First-principles data

Formula; Case; Functional; Remark; Orders of magnitude in uptake-rate ratio, Ru(0001) over hydroxylated Si3N4, at 150 °C
bare Ru(0001) versus β-Si3N4(0001) with 6.0 OH and 6.0 NH per nm²; "initial uptake of tricarbonyl(trimethylenemethane)ruthenium after the inhibitor 3-hexyne (100 Pa; a layer with a one-molecule gap in each cell wherever it stays), precursor at 10 Pa"; transition-state theory on optB88-vdW//r2SCAN+rVV10 (no better than guessing on published processes); "r2SCAN+rVV10 missed its lab check on sticking probabilities; first steps on ideal surfaces, not a film's selectivity; the slab has a lower form; this approach missed its lab check on selectivity; uptake on Ru(0001) is rough; uptake on hydroxylated Si3N4 may be too low"; -2.3